DFT results

Compound & Space group & Method & Result \\
\hline
TiVWCo9 & R3m & r2SCAN & ρ 10 g cm⁻³ \\
Ba2MgPd4Ge3 (barium magnesium palladium germanide) & P-4m2, tetragonal & r2SCAN & avg. Bader vol. (Ba) 24.9 Å3; avg. Bader vol. (Mg) 7.2 Å3; avg. Bader vol. (Pd) 23.9 Å3; avg. Bader vol. (Ge) 20.4 Å3 \\
ThOs4P12 & Im-3 & r2SCAN & number of 3p electrons per phosphorus atom in filled states 3.4; barycentre of the filled part of the P 3p band referenced to the valence band edge E_v -4.63 eV \\
Ca2FeNb2O8 & C2/c & r²SCAN+U & V_zz at the Ca nucleus 4.05 ×10²¹ V/m²; η_Q(Ca) 0.86; absolute value of the nuclear quadrupole coupling constant of calcium 4.00 MHz; highest pure quadrupole resonance frequency of calcium 0.790 MHz; V_zz at the Fe nucleus 13.5 ×10²¹ V/m²; η_Q(Fe) 0.15 \\